Calculated properties

Q: What does GGA-PBEsol give for PdAu (space group R-3m, rhombohedral) (-0.5% (10-10) biaxial strain)?
A: The strain normal to the (10-10) plane is 0.603 %.

Task: estimate the GGA-PBE result for WTi4C5 (space group R-3m) (+2% biaxial strain in the (10-10) plane).
Answer: strain normal to the (10-10) plane -1.031 %

Q: What does GGA-PBEsol give for YZnPO (space group R-3m, rhombohedral) (+0.8% (10-10) biaxial strain)?
A: The strain normal to the (10-10) plane is -0.537 %.

Task: estimate the GGA-PBE result for Ni4AgCuSn2 (space group R-3m, rhombohedral) (-0.75% (10-10) biaxial strain).
Answer: strain normal to the (10-10) plane 1.052 %

Task: estimate the GGA-PBEsol result for Y3ScO6 (space group R3, rhombohedral) (+0.5% (10-10) biaxial strain).
Answer: strain normal to the (10-10) plane -0.415 %

Task: estimate the GGA-PBEsol result for InAlPAs (space group R3m, rhombohedral) (+2% (10-10) biaxial strain).
Answer: strain normal to the (10-10) plane -1.427 %

Q: What does GGA-PBEsol give for CoNiSi4 (space group R-3m) (+1% biaxial strain in the (10-10) plane)?
A: The strain normal to the (10-10) plane is -0.796 %.

Q: What does GGA-PBE give for Hg4ZnS5 (space group R3m) (-2.4% biaxial strain in the (10-10) plane)?
A: The strain normal to the (10-10) plane is 2.679 %.

Q: What does GGA-PBE give for PbSn (space group R-3m, rhombohedral) (-1.5% (10-10) biaxial strain)?
A: The strain normal to the (10-10) plane is 3.267 %.

Q: What does GGA-PBE give for ordered Ge0.7Si0.3 (space group R3m, rhombohedral) (-0.8% (10-10) biaxial strain)?
A: The strain normal to the (10-10) plane is 0.376 %.

Q: What does GGA-PBE give for In2Ga3PSb4 (space group R3m, rhombohedral) (-2% (10-10) biaxial strain)?
A: The strain normal to the (10-10) plane is 1.521 %.

Q: What does GGA-PBEsol give for Ta4MoC5 (space group R-3m, rhombohedral) (-0.75% (10-10) biaxial strain)?
A: The strain normal to the (10-10) plane is 0.517 %.

Q: What does GGA-PBEsol give for YSc4N5 (space group R-3m, rhombohedral) (+0.8% (10-10) biaxial strain)?
A: The strain normal to the (10-10) plane is -0.390 %.

Task: estimate the GGA-PBEsol result for Nb2CN (space group R-3m, rhombohedral) (+1% (10-10) biaxial strain).
Answer: strain normal to the (10-10) plane -0.641 %

Task: estimate the GGA-PBE result for Zr4C3N (space group R-3m) (-1.6% biaxial strain in the (10-10) plane).
Answer: strain normal to the (10-10) plane 0.833 %

Task: estimate the GGA-PBE result for FePd (space group R-3m, rhombohedral) (-3% (10-10) biaxial strain).
Answer: strain normal to the (10-10) plane 3.209 %

Q: What does GGA-PBEsol give for Ti4C3 (space group R-3m, rhombohedral) (+1.5% (10-10) biaxial strain)?
A: The strain normal to the (10-10) plane is -2.061 %.

Task: estimate the GGA-PBE result for CsAu3O2 (space group P-3m1) (-0.75% biaxial strain in the (10-10) plane).
Answer: strain normal to the (10-10) plane 0.663 %

Task: estimate the r²SCAN result for Na2Sb4O11 (space group R-3c, rhombohedral) (+1% (10-10) biaxial strain).
Answer: strain normal to the (10-10) plane -0.897 %

Task: estimate the GGA-PBE result for Hf2Zr2C3N (space group R-3m, rhombohedral) (+1.6% (10-10) biaxial strain).
Answer: strain normal to the (10-10) plane -0.775 %

Task: estimate the GGA-PBE result for CdMnAsCl (space group R3m, rhombohedral) (+2% (10-10) biaxial strain) (remark: not the ground state).
Answer: strain normal to the (10-10) plane -2.365 %

Task: estimate the GGA-PBEsol result for SnGe3Te4 (space group R-3m) (+0.8% biaxial strain in the (10-10) plane).
Answer: strain normal to the (10-10) plane -0.542 %

Task: estimate the GGA-PBEsol result for Ba2PCl (space group R-3m, rhombohedral) (-1.5% (10-10) biaxial strain).
Answer: strain normal to the (10-10) plane 1.095 %

Task: estimate the GGA-PBEsol result for Mg3ZnO4 (space group R-3m) (-2.25% biaxial strain in the (10-10) plane) (remark: doubtful).
Answer: strain normal to the (10-10) plane 1.271 %